DFT results

We ran DFT-PBEsol on the band of the antisymmetric C-H stretch of CH3 bonded to N (the 3rd highest in wavenumber of 3 such; 4 modes per cell) at the reacting site after the step O-H* + Hf(NEtMe)4 → O-Hf(NEtMe)3* + HNEtMe on Ge(100)-(2×1) with 0.5 ML OH and 0.5 ML H (one of each on every dimer, OH all on one side of the row) (1.3 nm² cell) (remark: not checked against measurements; the product may have lower forms) and found that its out-of-plane IR intensity per cell is 11 km/mol. We ran optB88-vdW//rev-vdW-DF2 on Ti(N(CH3)2)4 adsorbed on Si-terminated C54-TiSi2(111) precovered with 8.8 Si per nm² (1.82 nm² cell) (remark: the same calculation in rev-vdW-DF2 missed its lab check on clean surfaces; the search may have missed a lower arrangement of the layer) and found that its E_ads (negative if bound) is -1.80 eV. When Cs (single atom) / free-standing pristine 1L 1H-MoS₂ is calculated with HSE06+rVV10 on r2SCAN+rVV10 geometries (remark: not checked against measurements), the penetration barrier through the sheet from the landing site is 13.24 eV. We ran r2SCAN+rVV10 on the reaction [CH3S]* + Ru(tmm)(CO)3 → [CH3S]Ru(tmm)(CO)2* + CO (Ru(tmm)(CO)3 = tricarbonyl(trimethylenemethane)ruthenium) at a full inhibitor layer of methanethiol (bound by MeSH → CH3S* + ½ H2; 6.3 per nm²) on bare Ru(0001) (1.57 nm² cell) (remark: not checked against measurements; an unconfirmed saddle) and found that its transition-state energy relative to the separated reactants is 1.40 eV and its ΔE‡ (from the adsorbed state) is 1.96 eV. When an O atom (bonded to C, and to Cu of the surface) of intact adsorbed HCOOH on bare Cu(111) (coverage 1.14 per nm²) is calculated with r2SCAN on r2SCAN+rVV10 geometries, the net Bader charge of the oxygen atom in the ground state is -1.21 e, the Bader atomic charge q(O) in the core-hole final state, hole charge counted is -0.75 e and the Bader electrons gained by the adsorbate upon core-hole creation (overestimates the charge transfer) is 0.64. We ran optB88-vdW//rev-vdW-DF2 on the reaction Ni(iPr-amd)2* + H* → Ni(iPr-amd)* + HiPr-amd* on Ni/Si-terminated NiSi(111) (HiPr-amd: N,N'-diisopropylacetamidine, iPr-amd: N,N'-diisopropylacetamidinate) (remark: this method puts whole depositions too far uphill) and found that its ΔE of reaction with adsorbates at infinite separation is -2.08 eV. We ran LAK on r2SCAN geometries on an O atom (bonded to 3 In and 1 Zn; 3.32 Å from the defect) at an O vacancy holding one H (charge +1; as H on metal; the missing O was bonded to 1 Ga and 2 Zn; nearest metals Ga at 1.9 Å, Zn at 2.0 Å, Zn at 2.8 Å, Zn at 3.0 Å and Zn at 3.3 Å) in amorphous 2:1:1 indium-gallium-zinc oxide (remark: such values missed their lab check; a learned potential made the glass) and found that its ¹⁷O NMR quadrupolar coupling parameter C_Q is 3.99 MHz. We ran DFT-r2SCAN on (111) cleavage through a layer of substitutional V on Al sites in Al (aluminium) [Fm-3m, cubic] (3.63 V per nm² or 1 per 4 primitive cells of the plane, neutral cell, cut between atomic planes 2.30 Å apart) and found that its traction at a rigid opening displacement of 2.2 Å is 2.73 GPa. We ran LAK ΔSCF on r2SCAN geometries on an O atom (of a hydroxyl; neighbours Ga at 1.89 Å (which has 4 O), Zn at 2.14 Å (4 O), Zn at 2.43 Å (4 O); H at 0.980 Å; 0.98 Å from the defect) at interstitial H (charge -1; as a hydroxyl; nearest metals Ga at 2.3 Å, Ga at 2.4 Å, Ga at 2.7 Å, Zn at 2.7 Å and Zn at 2.7 Å) in a-InGaZnO₄ (remark: a learned potential made the glass; the structure isn't a minimum in HSE06; it may ionize in a larger cell; metals trap two of the electrons, and in HSE06 such forms are almost never as stable as charge +1; includes a lasting rearrangement of the glass; without the cell's charged background, about 0.2 eV higher per unit of positive charge) and found that its oxygen 1s core-level binding energy minus its mean value in the film without defects is 1.62 eV. When a Cl atom (in a molecule with no bond to the surface; bonded to 3 F) of intact adsorbed ClF3 on SiO₂ (amorphous, 4.1 surface OH per nm²) (coverage 0.69 per nm²) is calculated with r2SCAN on r2SCAN+rVV10 geometries (remark: one small patch, and a learned potential made the glass; the surface is metastable, as it has a lower form; less sure, as electrons probably drifted into a level that the hole pulls down; a charge-transfer final state, so the main line may lie higher), the Bader atomic charge q(Cl) in the core-hole final state, hole charge counted is 1.26 e and the Bader electrons gained by the adsorbate upon core-hole creation (overestimates the charge transfer) is 0.42. We ran r2SCAN-D4//ωB97X-D3(BJ) on gaseous MnOF (name: fluorooxomanganese) (remark: not checked against measurements) and found that its vertical ionisation energy (VIE) is 10.31 eV, its adiabatic ionization energy is 9.91 eV, its vertical electron affinity EA_v is 2.20 eV, its adiabatic electron affinity is 2.34 eV and its vertical detachment energy of the anion is 2.47 eV. When the polar Pca2₁ phase of Hf₀.₅Zr₀.₅O₂ with 12.5 cat.% Sc and compensating vacancies on 3.12% of O sites (stress-free, one quasi-random Hf14Zr14Sc4O62 cell, uniform polarization reversal with oxygen crossing the cation planes, through Pbcm) is calculated with r2SCAN+rVV10 (remark: this method missed its lab check; real films switch at far lower fields), the E_c (intrinsic, max. path slope, forward) is 18.8 MV/cm and the intrinsic coercive field for backward switching, from the steepest slope of the energy path is 19.4 MV/cm. We ran harmonic transition-state theory on RPBE//rev-vdW-DF2 on scission of surface-bound AlH(CH₃)I into surface-bound AlHI and CH₃ on the Al termination of θ-CuAl₂(001) and found that its log10 of the forward rate coefficient in s⁻¹ at 200 °C is 5.1, its log10 of the forward rate coefficient in s⁻¹ at 300 °C is 6.3, its log10 of the forward rate coefficient in s⁻¹ at 400 °C is 7.1, its log10(k_rev/s⁻¹) at 300 °C, per site at unit coverages is 8.6 and its log10 of the reaction probability per gas-surface collision at 300 °C is -0.9. We ran ωB97M-V//ωB97X-D3(BJ) on gaseous RuEt(CO) (name: carbonyl(ethyl)ruthenium) (remark: not checked against measurements; unsure, as CCSD(T) disagrees; a ground state's spin is unsure) and found that its adiabatic electron affinity is 0.69 eV and its vertical detachment energy of the anion is 0.75 eV. We ran HSE06 ΔSCF on r2SCAN+rVV10 geometries on a surface O atom (bonded to Hf, and to Si of the adsorbate; accepting an H bond from O; 1.1 Å below the adsorbate-free surface's top heavy atom) beside reacted Si2Cl6 (split into Cl5Si2 (on O) and Cl (with no bond to the surface)) on HfO₂ (amorphous, 6.7 surface OH per nm²) (coverage 0.84 per nm²) (remark: its lab check passed, but had no case like this; one small patch, and a learned potential made the glass; other products may be lower) and found that its O 1s XPS peak position on a binding-energy scale zeroed at the adsorbate-free surface's vacuum level and calibrated with one measured line is 535.63 eV and its E_B(O 1s) − E_B(substrate O 1s) is 1.28 eV. We ran rev-vdW-DF2 on the surface reaction OOH_ads → O₂_ads + H_ads on single-crystal Ir(111) (remark: not checked against measurements) and found that its ΔE of reaction with adsorbates at infinite separation is -0.48 eV. When the gas-phase dissociative electron attachment e⁻ + TiFCl → TiCl⁻ + F is calculated with B2GP-PLYP-D3(BJ)//ωB97X-D3(BJ) (remark: not checked against measurements), the thermodynamic threshold (T = 0 K) is 5.29 eV. We ran scalar-relativistic r2SCAN on an isolated neutral H–Cu atom pair (lowest electronic state found, positive if the Cu end is positive) and found that its electric dipole moment at an internuclear distance of 0.05 Å is 0.33 D, its electric dipole moment at an internuclear distance of 0.07 Å is 0.42 D, its electric dipole moment at an internuclear distance of 0.1 Å is 0.47 D, its electric dipole moment at an internuclear distance of 0.125 Å is 0.51 D, its electric dipole moment at an internuclear distance of 0.15 Å is 0.55 D and its electric dipole moment at an internuclear distance of 0.2 Å is 0.64 D. When the reaction CH3F* → CH3* + F* on Al/Ir-terminated IrAl(110) is calculated with r2SCAN+rVV10//rev-vdW-DF2 (remark: the same calculation in rev-vdW-DF2 missed its lab check), the E_a from the adsorbed reactant is 0.97 eV and the transition-state energy relative to the gas-phase reactant is 0.60 eV. When the etch step *Zr + *OH + HCl(g) → *Zr-Cl + H2O(g) (HCl turning OH into H2O) on ZrO₂(-111) in the monoclinic phase, hydroxylated with 4.5 bridge-site OH per nm² (1.33 nm² cell) is calculated with r2SCAN+rVV10, the length of the Zr–Cl bond formed in the reaction, in the product geometry is 2.51 angstrom. We ran DFT-r2SCAN on interstitial hydrogen in amorphous indium zinc oxide (In:Zn = 1:2) (charge -1, as a hydroxyl whose O is bonded to In at 2.24 Å, In at 2.26 Å, In at 2.28 Å, with the next O 1.59 Å from H) (remark: a learned potential made the glass; this method's wavenumbers just missed their lab check) and found that its O-H stretching vibration wavenumber without anharmonic correction is 2930 cm^-1, its bond length d(O-H) is 1.005 angstrom and its Bader charge on H is 0.63 e. When an As_P center in zinc blende aluminum monophosphide [F-43m, cubic] (neutral, 1e20 defects/cm³, 300 K, relaxation-time approximation) is calculated with PBEsol (partly with r2SCAN force constants) + T-matrix and Boltzmann transport (remark: the same calculation in r2SCAN missed its lab check), the frequency up to which the spectral thermal conductivity integrates to 50% of κ_lat is 2.2 THz and the mean free path below which phonons carry 50% of the heat is 220 nm. When layered hexagonal (held flat) AlN with Lu on 16.7% of the cation sites (clamped to the wurtzite phase's (0001) plane at -2% biaxial strain, one quasi-random Al40Lu8N48 cell) is calculated with DFT-r2SCAN (remark: not checked against measurements), the energy above the wurtzite film is 537.0 meV per formula unit. When an O atom (bonded to 4 In; 3.96 Å from the defect) at interstitial H (charge -1; as a hydroxyl; nearest metals Zn at 2.4 Å, Zn at 2.4 Å, Ga at 2.5 Å, Zn at 2.6 Å and Ga at 2.8 Å) in amorphous 4:2:3 indium-gallium-zinc oxide is calculated with LAK on r2SCAN geometries (remark: such values missed their lab check; a learned potential made the glass; it may ionize in a larger cell; metals trap two of the electrons, and in HSE06 such forms are almost never as stable as charge +1), the ¹⁷O NMR quadrupolar coupling parameter C_Q is 2.59 MHz. We ran transition-state theory on HSE06-D3(BJ)//r2SCAN+rVV10 on the etch step (*Si)(*SiH)SiF2 + HF(g) + NH3(g) → (*Si)SiF3 + *SiH2 + NH3(g) (HF breaking the Si-Si chain bond, with NH3 as the proton's relay; once the site has reacted with 1 HF) on H-covered Si(110) with one adatom bound to each topmost Si (1.25 nm² cell) (remark: r2SCAN+rVV10 missed its lab check on barriers) and found that its log10 of the rate constant of crossing the barrier in s⁻¹ (from an intermediate, 25 °C) is 1.2, its log10 of the rate constant of crossing the barrier in s⁻¹ (from an intermediate, 250 °C) is 6.4 and its log10 of the rate constant of crossing the barrier in s⁻¹ (from an intermediate, 600 °C) is 9.3. When an O atom (bonded to 1 Ga and 2 Zn; 2.88 Å from the defect) at interstitial H (charge -1; as H on metal; nearest metals Ga at 1.6 Å, Ga at 2.3 Å, Zn at 2.6 Å, Zn at 3.1 Å and Zn at 3.3 Å) in amorphous In-Ga-Zn oxide (In:Ga:Zn = 1:3:6) is calculated with HSE06 on r2SCAN geometries (remark: such values missed their lab check; a learned potential made the glass; usually not the lowest form at this charge), the ¹⁷O NMR quadrupolar coupling parameter C_Q is 5.66 MHz. We ran binary-encounter-Bethe (BEB) theory on Hartree-Fock orbitals with an ωB97M-V threshold on gaseous RhCp(C2H4)(CO) (name: carbonyl(cyclopentadienyl)(ethylene)rhodium) (remark: not checked against measurements; Hartree-Fock's electronic state may differ from DFT's) and found that its k_iz (Maxwellian, T_e = 2 eV) is 9.5e-16 m³/s, its k_iz (Maxwellian, T_e = 3 eV) is 5.9e-15 m³/s, its k_iz (Maxwellian, T_e = 5 eV) is 3.3e-14 m³/s and its k_iz (Maxwellian, T_e = 10 eV) is 1.6e-13 m³/s. We ran r2SCAN+rVV10 on the etch step *MgF + HF(g) → *MgF-F + H (on 1 O) (HF splitting its H-F bond; once the site has reacted with 1 HF) on clean MgO(100) surface (1.41 nm² cell) (remark: other bonds change too; the product isn't quite the equation's) and found that its zero-point vibrational energy (ZPVE) contribution to the reaction energy from isolated reactants to product is 0.09 eV. When the reaction Si-CH3 + CH3OH → Si-OCH3 + CH4 of one molecule with one Si-CH3 bond in amorphous Si₃₆N₂₂C₂₈H₅₄ (SiCN:H, [H] = 39 at.%) (at one 1.87 Å bond picked for a low transition state, with the attacked Si bonded to 2 N and 2 C, and the leaving C to 3 H and 1 Si at angles of 109°, 110° and 114° to the bond) is calculated with r2SCAN+rVV10 (remark: the glass is a bond-switching model), the zero-point energy correction to the pre-reaction complex energy (relative to the free gas and the empty glass) is 0.07 eV, the ZPE correction to the barrier measured from the separated reactants (free gas and empty glass) is -0.04 eV and the ZPE correction to the reaction energy (relative to the free gas and the empty glass, by-product removed to the gas phase) is -0.01 eV. We ran DFT-r2SCAN on Sb on Al's site in RuAl [Pm-3m] and found that its relaxation volume in a 216-site supercell is 6.4 Å3, its distance from the point-defect atom to the closest ruthenium atom is 2.61 angstrom and its net atomic charge of the Sb defect atom from Bader analysis is 0.44 e. We ran harmonic transition-state theory on optB88-vdW//rev-vdW-DF2 on the elementary step CH₃CHCH₃* + * → CH₃CCH₃* + H* on NiSi₂(111) with Si termination (remark: the same calculation in rev-vdW-DF2 missed its lab check on barriers) and found that its log10 of the forward rate coefficient in s⁻¹ at 200 °C is -5.1, its log10 of the forward rate coefficient in s⁻¹ at 300 °C is -2.0, its log10 of the forward rate coefficient in s⁻¹ at 400 °C is 0.2 and its log10(k_rev/s⁻¹) at 300 °C, per site at unit coverages is 7.1. We ran DFT-PBEsol on polar orthorhombic (Pca21) ZrO2 with Mg on 6.25% of the cation sites and compensating vacancies on 3.12% of the O sites ((001) film at 0% biaxial strain, one quasi-random Zr30Mg2O62 cell, single domain, axis 1 the long one and 3 along the polarization as counted from fluorite) (remark: not checked against measurements) and found that its C11 is 291 GPa, its C22 is 363 GPa, its C33 is 364 GPa, its C23 is 126 GPa, its C13 is 91 GPa and its C12 is 131 GPa.